| compound | space group | case | method | distance from the Ca atom to its nearest neighbour, P (charge 0) [Å] | displacement of the Ca atom from the lattice site (charge 0) [Å] | distance from the Ca atom to its nearest neighbour, P (charge -1) [Å] | displacement of the Ca atom from the lattice site (charge -1) [Å] |
|---|---|---|---|---|---|---|---|
| zinc-blende indium(III) phosphide | F-43m | calcium on the indium site | DFT-HSE06 | 2.71 | 0.44 | 2.67 | 0.13 |